First-principles data

CdTeMoO6, sheet, +1.5% uniaxial strain in its plane, at right angles to a shortest lattice vector / PBEsol / strain energy: 0.178 meV per atom / uniaxial stress (tension positive): 0.518 N/m
monoclinic Ge₂InNa₅ (P2₁/m), +1.6% uniaxial strain along [100] / PBEsol / strain energy: 0.406 meV per atom / uniaxial normal stress (compression negative): 0.329 GPa